First-principles data

r²SCAN run on LaNi4Rh (Cmmm), (130) surface finished: work function φ = 3.76 eV
r²SCAN run on Lu2ZrN3(10-14) surface (P63/mmc) finished: work function φ = 3.41 eV
r²SCAN+rVV10 run on In4PbBi3 (I4/mcm), (310) surface finished: work function φ = 4.20 eV
r²SCAN run on HfZr2(100) surface (Cmcm) finished: work function φ = 3.03 eV